Zr2Al4C5 in R-3m, rhombohedral, +1.5% uniaxial strain along [1-100] by MGGAC → density of states within about 0.4 eV of the Fermi level 0.140 states/eV per atom
Sc4FeSeS2 in P2/m by LDA → volume 17.4 Å³ per atom